First-principles data

Within PET-OMat-S (machine-learned potential), an In substitutional on Mg in Ga2Mg [I4/mmm] (sublattice concentration 1/9) is found to have a substitution energy of 0.29 eV.
Within PBEsol+DMFT, the (001) face of perovskite gadolinium chromite (slab thickness = 10.5 Å) (remark: not the ground state) is found to have a maximum dynamically screened moment of a d shell in the paramagnetic state of 2.878 μB and a maximum equal-time d-shell moment of 3.028 μB.
A Zr substitutional on Ca in CaGe3Rh [I4mm] (sublattice concentration 1/5) was studied in optB88-vdW (remark: doubtful: it includes the strain energy of another functional's geometry), where its substitution energy equals 1.36 eV.
CaO6PdSe [P312] was studied in r2SCAN meta-GGA, where its ΔEf equals -1.30 eV/atom.
Within DFT (PBEsol), the (100) surface of stannite Cu2HgGeTe4 [I-42m] (12.3 Å film) is found to have an E_vac − E_CBM of 4.63 eV.
Within r2SCAN meta-GGA, Ag2Cl3Rb [Immm] is found to have a cell volume per atom of 26.7 A^3/atom.
Within HISS, neutral interstitial O in C5Ti3Zr2 [R-3m] (cell size N_atoms = 40) is found to have a N(E) within ~0.4 eV of EF of 0.095 states/eV per atom.
Within DFT (PBEsol), a Si substitutional on Ga (4-fold site) in Ga4MgO8Zn [C2/m] (sublattice concentration 1/8) is found to have a substitution energy of -0.41 eV.